Simulation summary

Task: estimate the DFT (PBEsol) result for V(S)[0] (site 2 of 2) in SrCu2GeS4 in P3_221, no. 154 (relative to the pure elements, supercell of 24 atoms).
Answer: energy of formation 2.07 eV

Q: What does hybrid DFT (HSE06) give for an intermetallic UPdSn(10-10) slab in P6_3/mmc, no. 194 (8.5 Å thick film)?
A: The DOS within ~0.2 eV of EF is 0.423 states/eV per atom, the spin polarization P close to the Fermi level is 17.72 % and the maximum site-projected spin moment is 2.443 Bohr magnetons.

Task: estimate the DFT (r2SCAN) result for CaIrIn2 in Cmcm.
Answer: calculated bandgap 0.00 eV

Task: estimate the DFT (PBEsol) result for a thin (110)-oriented layer of intermetallic TiTaMoIr (around 9 Å in thickness).
Answer: work function φ 4.70 eV

Q: What does hybrid DFT (HSE06) give for MgHgZn2Se2S2 in Cm, no. 8?
A: The Hill-averaged shear modulus GH is 22.67 GPa, the modulus of elasticity (Hill average) is 60.31 GPa, the E_mix (ref. MgHgZn2Se4 and MgHgZn2S4, both Cm) is 0.064 meV atom⁻¹, the Poisson's ratio from the Hill-averaged bulk and shear moduli is 0.330, the vL (polycrystal) is 4.204 km s⁻¹ and the aggregate shear-wave velocity VS is 2.116 km s⁻¹.

Q: What does DFT (r2SCAN) give for the (11-20) surface of PtAu3 in P-6m2 (8.4 Å film)?
A: The surface energy σ is 1.24 J/m^2.

Task: estimate the HISS result for InAl2AsSb2 in Imm2, no. 44.
Answer: calculated lowest direct bandgap 1.829 eV and hole conductivity effective mass (directional harmonic mean) 0.192 m0

Task: estimate the hybrid DFT (HSE06) result for a neutral Se vacancy in AuGa2Se4 in P-42m (28-atom cell, from the pure elements) (remark: doubtful: it includes the strain energy of another functional's geometry).
Answer: energy of formation 0.69 eV

Q: What does OFR2 give for O(i)[0] in Zr6CoSi2 (zirconium cobalt silicide) in P31m, no. 157 (27-site supercell)?
A: The DOS within ~0.4 eV of EF is 0.926 states/eV per atom.

Task: estimate the HISS result for an intermetallic PtIn5(110) slab in I4/mcm, no. 140 (3.5 Å thick film).
Answer: DOS within ~0.2 eV of EF 0.502 states/eV per atom

Q: What does DFT (r2SCAN) give for V(La)[0] in intermetallic LaY5Al4 in P4/mmm, no. 123 (relative to the pure elements, supercell of 40 atoms) (remark: doubtful)?
A: The energy of formation is 1.54 eV.

Task: estimate the MS-PBEl result for the (10-10) surface of La2Fe3 in P-3m1 (10.5 Å film).
Answer: total magnetic moment per atom 0.85 μB per atom

Q: What does PBEsol0 give for magnesium sulfide in F-43m, no. 216?
A: The Hill-averaged shear modulus GH is 20.05 GPa, the modulus of elasticity (Hill average) is 54.32 GPa, the elastic tensor component C11 is 76.48 GPa, the elastic tensor component C12 is 55.24 GPa, the elastic tensor component C44 is 30.64 GPa and the Poisson's ratio from the Hill-averaged bulk and shear moduli is 0.355.

Task: estimate the rSCAN result for a neutral Pt vacancy in Mg4IrPtSi2 in P-6m2 (32-atom cell, from the pure elements) (remark: doubtful: it includes the strain energy of another functional's geometry).
Answer: energy of formation 4.44 eV

Q: What does vdW-DF give for an intermetallic La3Ag3In(001) slab in P-1, no. 2 (14.6 Å thick film) (remark: doubtful: it includes the strain energy of another functional's geometry)?
A: The surface energy σ is 0.90 J/m^2.

Q: What does r²SCAN+SOC give for the (100) facet of V3PtN (vanadium platinum nitride) in C2/m, no. 12 (4.4 Å thick film) (remark: doubtful: it includes the strain energy of another functional's geometry)?
A: The surface energy σ is 2.67 J/m^2.

Task: estimate the Hartree-Fock result for V(Pb)[0] in K2PbSeTe in P2_1/m, no. 11 (40-site supercell) (remark: doubtful: a hybrid seldom loses a moment, so this one has probably kept a false state from its start).
Answer: total spin moment per cell 0.000 Bohr magnetons and maximum site-projected spin moment 0.507 Bohr magnetons

Task: estimate the DFT (r2SCAN) result for Sc3AgAl3Ge2 (scandium silver aluminum germanide) in P31m, no. 157.
Answer: DOS within ~0.4 eV of EF 0.455 states/eV per atom

Q: What does DFT (PBEsol) give for ScMo2Al3In in Fmm2?
A: The V/N is 17.1 Å^3/atom.

Q: What does PET-OMat-S (machine-learned potential) give for an intermetallic VMnFeAl(110) slab in F-43m, no. 216 (4.0 Å thick film)?
A: The surface energy σ is 2.29 J/m^2.

Task: estimate the DFT (PBEsol) result for the (010) surface of Cs2Tl3Cl5 in C2/m (4.6 Å film).
Answer: E_vac − E_VBM 5.15 eV

Q: What does AM05 give for v(B)[0] in NbVB (niobium vanadium boride) in I4/mmm, no. 139 (30-site supercell)?
A: The DOS within ~0.4 eV of EF is 0.534 states/eV per atom.

Task: estimate the OFR2 result for the (0001) surface of Pd2SnSe3 in P-3m1 (10.0 Å film).
Answer: work function φ 4.62 eV

Task: estimate the DFT (r2SCAN) result for a lambda-manganese dioxide(001) slab (6.0 Å thick film) (remark: not the ground state).
Answer: total magnetic moment per atom 1.00 μB per atom